Calculated properties

* intermetallic MoRu2Al (space group Fm-3m, #225), Si atom occupying an Al lattice site, 1 in 8: PBE N(E) within ~0.4 eV of E_F 0.787 states/eV per atom
* CsCl-type rhodium aluminide: PBEsol N(E) within ~0.4 eV of E_F 0.326 states/eV per atom, isotropic shear modulus μ (Hill approximation) 105.0 GPa, Hill-averaged Young's modulus 270.4 GPa, C11 330.3 GPa, C12 153.7 GPa, C44 117.8 GPa
* intermetallic MoAl2 (space group Cmmm, #65), Cd atom occupying an Al lattice site (site 2 of 3), 1 in 36: r2SCAN N(E) within ~0.4 eV of E_F 0.594 states/eV per atom
* TaMoN (tantalum molybdenum nitride) (space group P4/nmm, #129), F atom occupying a N lattice site, 1 in 8: LDA N(E) within ~0.4 eV of E_F 0.350 states/eV per atom
* ordered Sc0.5In0.5ZrN2 (space group R3m, #160), Al atom occupying an In lattice site, 1 in 4: r2SCAN N(E) within ~0.4 eV of E_F 0.194 states/eV per atom
* intermetallic Al4CoRu3 (space group Im-3m, #229): RPBE (remark: doubtful) N(E) within ~0.4 eV of E_F 0.719 states/eV per atom
* Ti3Sb (titanium antimonide) (space group Pm-3n, #223): PBE (remark: doubtful: the average over energy may be far from the value at the Fermi level itself, and can even change the other way) N(E) within ~0.4 eV of E_F 1.478 states/eV per atom
* intermetallic NbSn2 (space group Fddd, #70): PBE N(E) within ~0.4 eV of E_F 0.548 states/eV per atom
* titanium monosilicide (space group Cmmm, #65): rSCAN N(E) within ~0.4 eV of E_F 0.553 states/eV per atom
* barium disilicide (space group Fddd, #70): PBEsol N(E) within ~0.4 eV of E_F 0.322 states/eV per atom
* ordered Zr0.5Ti0.5Si2 (space group F222, #22), neutral C interstitial, 36-atom cell: RPBE N(E) within ~0.4 eV of E_F 0.318 states/eV per atom
* ThSbSe (space group P4/nmm, #129), neutral Sb-site vacancy, 24-atom cell: PBEsol N(E) within ~0.4 eV of E_F 0.581 states/eV per atom
* SnSi4Ge5 (space group Cm), neutral Ge vacancy (site 4 of 5), 30-atom cell: GFN1-xTB (tight binding) N(E) within ~0.4 eV of E_F 0.322 states/eV per atom
* intermetallic TaTiCo6Al4 (space group Pmm2, #25): optB86b-vdW N(E) within ~0.4 eV of E_F 0.587 states/eV per atom, spin polarization around the Fermi energy 21.12 %, largest atomic spin magnetic moment 0.553 μB
* NbZrO4 (niobium zirconium oxide) (space group P4/mmm, #123): PBEsol (remark: doubtful) N(E) within ~0.4 eV of E_F 0.544 states/eV per atom
* Cr2SiTe6 (space group P-3m1, #164): rev-vdW-DF2 N(E) within ~0.4 eV of E_F 0.525 states/eV per atom, spin polarization around the Fermi energy 36.11 %, largest atomic spin magnetic moment 2.697 μB
* NiAs-type aluminum arsenide (space group P63/mmc, #194), neutral Al-site vacancy, 72-atom cell: PBEsol (remark: doubtful) N(E) within ~0.4 eV of E_F 0.284 states/eV per atom
* Ru5Pt (space group P-6m2), neutral Ru vacancy (site 1 of 3), under +1.5% of biaxial strain in the (0001) plane, 24-atom cell: r2SCAN+SOC N(E) within ~0.4 eV of E_F 1.032 states/eV per atom
* Zr3C2 (zirconium carbide) (space group R-3c, #167), neutral Zr-site vacancy, 30-atom cell: PBEsol N(E) within ~0.4 eV of E_F 0.611 states/eV per atom
* NbWSe3Te (space group Pm), As substituting for Te (next to 3 W), 1 in 4: rev-vdW-DF2 N(E) within ~0.4 eV of E_F 0.533 states/eV per atom
* YRu3B2 (space group P6/mmm): r2SCAN N(E) within ~0.4 eV of E_F 0.645 states/eV per atom
* Al4HfZrC5 (aluminum hafnium zirconium carbide) (space group R3m, #160), neutral antisite Hf on the Al sublattice (site 2 of 4), 33-atom cell: optB88-vdW N(E) within ~0.4 eV of E_F 0.116 states/eV per atom
* MoOSe (space group P213, #198): r2SCAN+rVV10 (remark: doubtful: the average over energy may be far from the value at the Fermi level itself, and can even change the other way) N(E) within ~0.4 eV of E_F 0.817 states/eV per atom
* SnSi4C3Ge2 (space group P3m1, #156), Ga atom occupying a Si lattice site (site 4 of 4), 8.33% Ga: PBE N(E) within ~0.4 eV of E_F 0.096 states/eV per atom